Calculated properties

With r2SCAN, we obtain for the (010) surface of Sc5SeS5 in P-1 (5.5 Å film) a surface energy σ of 1.64 J m-2.
Calculations on the (110) surface plane of RhRuCa$_{2}$O$_{6}$ in C2/m, No. 12 (8.9 Å thick) with PBEsol (remark: doubtful) yield a surface energy σ of 1.62 J m-2.
With PBEsol, we obtain for the (101) surface plane of ScBaP in P4/nmm, No. 129 (7.8 Å thick) a surface energy σ of 0.93 J m-2.
Calculations on the (110) surface of CsPdBr3 in C2/c (12.7 Å film) with PET-OMAD-S (machine-learned potential) yield a surface energy σ of 0.09 J m-2.
With r2SCAN, we obtain for the (110) surface plane of RbCsTe$_{3}$ in Cmc2$_{1}$, No. 36 (6.8 Å thick) a surface energy σ of 0.15 J m-2.
Calculations on the (110) surface of PtNi2CuAl4 in P4mm (10.3 Å film) with vdW-DF (remark: doubtful: it includes the strain energy of another functional's geometry) yield a surface energy σ of 1.12 J m-2.
With rev-vdW-DF2, we obtain for the (010) surface plane of In$_{2}$Sr$_{3}$As$_{4}$ in C2/m, No. 12 (8.7 Å thick) (remark: doubtful: it includes the strain energy of another functional's geometry) a surface energy σ of 0.78 J m-2.
With MACE-MPA-0 (machine-learned potential), we obtain for the (10$\bar{1}$0) surface plane of Zn$_{3}$Se$_{2}$Te in P6$_{3}$mc, No. 186 (7.1 Å thick) a surface energy σ of 0.21 J m-2.
Calculations on the (110) surface plane of Au$_{2}$Pd$_{8}$Te in C2/m, No. 12 (3.9 Å thick) with PBEsol yield a surface energy σ of 1.69 J m-2.
With HSE06, we obtain for the (001) surface plane of In$_{3}$AsS$_{2}$ in Immm, No. 71 (11.9 Å thick) (remark: doubtful: it includes the strain energy of another functional's geometry) a surface energy σ of 0.45 J m-2.
With HSE06, we obtain for the (001) surface plane of Sn$_{2}$Pd$_{3}$Au$_{2}$ in C2/m, No. 12 (13.1 Å thick) (remark: doubtful: it includes the strain energy of another functional's geometry) a surface energy σ of 0.87 J m-2.
With MACE-MPA-0 (machine-learned potential), we obtain for the (110) surface plane of ZnScMg$_{2}$ in P4mm, No. 99 (8.9 Å thick) a surface energy σ of 0.90 J m-2.
Calculations on the (110) surface plane of AgNiMg$_{2}$ in Fm$\bar{3}$m, No. 225 (11.1 Å thick) with PET-OMat-S (machine-learned potential) yield a surface energy σ of 0.97 J m-2.
With LDA, we obtain for the (100) surface of ZrSbSe in Immm (3.8 Å film) (remark: doubtful: it includes the strain energy of another functional's geometry) a surface energy σ of 1.05 J m-2.
Calculations on the (001) surface plane of NiCo in Pnma, No. 62 (9.9 Å thick) with HSE03 (remark: doubtful: it includes the strain energy of another functional's geometry) yield a surface energy σ of 1.76 J m-2.
Calculations on the (100) surface plane of BaLi$_{2}$SiTe$_{4}$ in I$\bar{4}$2m, No. 121 (11.2 Å thick) with r2SCAN+SOC (remark: doubtful: it includes the strain energy of another functional's geometry) yield a surface energy σ of 0.32 J m-2.
With r2SCAN+SOC, we obtain for the (010) surface plane of SnGa$_{3}$Pd in P2$_{1}$/m, No. 11 (7.8 Å thick) (remark: doubtful: it includes the strain energy of another functional's geometry) a surface energy σ of 0.69 J m-2.
With HSE06, we obtain for the (010) surface plane of ZnTa$_{2}$Ti$_{2}$ in Fmmm, No. 69 (6.5 Å thick) (remark: doubtful: it includes the strain energy of another functional's geometry) a surface energy σ of 2.13 J m-2.
With r2SCAN, we obtain for the (11-20) surface of AlBAs2 in R3m (7.3 Å film) a surface energy σ of 0.65 J m-2.
With HSE06, we obtain for the (110) surface plane of Rh$_{4}$Sc$_{4}$Y$_{5}$ in I4/m, No. 87 (8.3 Å thick) (remark: doubtful: it includes the strain energy of another functional's geometry) a surface energy σ of 1.17 J m-2.
With r2SCAN+D3(BJ)-ATM, we obtain for the (100) surface plane of Ti$_{2}$C in Pnma, No. 62 (5.0 Å thick) a surface energy σ of 2.93 J m-2.
With rev-vdW-DF2, we obtain for the (010) surface plane of Bi$_{3}$SeS$_{3}$ in P2$_{1}$/m, No. 11 (7.7 Å thick) (remark: doubtful: it includes the strain energy of another functional's geometry) a surface energy σ of 0.36 J m-2.
With SCAN+rVV10, we obtain for the (100) surface plane of Al$_{2}$GaAuLa in Imm2, No. 44 (4.3 Å thick) (remark: doubtful: it includes the strain energy of another functional's geometry) a surface energy σ of 1.43 J m-2.
Calculations on the (001) surface plane of GaRh$_{5}$Y$_{6}$ in Immm, No. 71 (7.2 Å thick) with PBEsol yield a surface energy σ of 1.38 J m-2.